Simulation summary

HSE gives BeZn4S5 (space group R3m, No. 160) (remark: doubtful: it includes the strain energy of another functional's geometry) a formation enthalpy of -0.95 eV per atom.
RPA@r2SCAN predicts that Mg2SnSiN4 (space group I-4) (remark: doubtful: it includes the strain energy of another functional's geometry) has a formation enthalpy of -0.86 eV per atom.
r²SCAN gives HfTa2V3C6 (space group P4mm) a formation enthalpy of -0.64 eV per atom.
PET-OMat-S (machine-learned potential) predicts that TaWMoP3 (space group R3, No. 146) has a formation enthalpy of -0.65 eV per atom.
r2SCAN+SOC predicts that Cd2SeTe (space group P3m1) has a formation enthalpy of -0.64 eV per atom.
GGA-PBEsol predicts that SnPbSi6 (space group P-42m) has a formation enthalpy of 0.21 eV per atom.
DFT-LDA predicts that TaPtCuZn (space group F-43m) (remark: doubtful: it includes the strain energy of another functional's geometry) has a formation enthalpy of -0.29 eV per atom.
GGA-PBEsol gives GeHfO3 (space group P2_1/m, No. 11) a formation enthalpy of -2.64 eV per atom.
HSE gives Ni2CuIn (space group I4/mmm) (remark: doubtful: it includes the strain energy of another functional's geometry) a formation enthalpy of -0.10 eV per atom.
r²SCAN gives Zn3Se2Te (space group P3m1, No. 156) a formation enthalpy of -0.73 eV per atom.
GGA-PBEsol predicts that CaPt2B2C (space group I4/mmm, No. 139) has a formation enthalpy of -0.53 eV per atom.
BEEF-vdW predicts that Ba2LaAu (space group P4/mmm, No. 123) has a formation enthalpy of -0.28 eV per atom.
r²SCAN predicts that SrBi2Se6 (space group P-31m) has a formation enthalpy of -0.48 eV per atom.
DFT-LDA gives MgY3N (space group Pm-3m) a formation enthalpy of -0.89 eV per atom.
SevenNet-l3i5 (machine-learned potential) gives Ti3TaCN3 (space group P4/mmm) a formation enthalpy of -1.44 eV per atom.
SevenNet-l3i5 (machine-learned potential) gives Pb2Zn3CdO6 (space group C2) a formation enthalpy of -1.10 eV per atom.
optPBE-vdW predicts that ordered Cd0.4Mg0.6S0.2Te0.8 (space group R3m, No. 160) has a formation enthalpy of -0.78 eV per atom.
vdW-DF2 predicts that LaY2Cu (space group P4/mmm, No. 123) has a formation enthalpy of -0.12 eV per atom.
r²SCAN predicts that MgLaNi2Bi2 (space group P-3m1, No. 164) has a formation enthalpy of -0.41 eV per atom.
r²SCAN predicts that Sc2S (space group P-3m1, No. 164) has a formation enthalpy of -1.42 eV per atom.
PET-MAD-S 1.6 (machine-learned potential) gives Li5Cl4F (space group R-3m) a formation enthalpy of -2.23 eV per atom.
GGA-PBEsol predicts that antiperovskite K3OI has a formation enthalpy of -1.34 eV per atom.
PET-OMat-S (machine-learned potential) predicts that Mg2NiAu3 (space group R-3m, No. 166) has a formation enthalpy of -0.31 eV per atom.
optB86b-vdW gives Cu3Pd (space group R-3m, No. 166) (remark: doubtful: it includes the strain energy of another functional's geometry) a formation enthalpy of -0.01 eV per atom.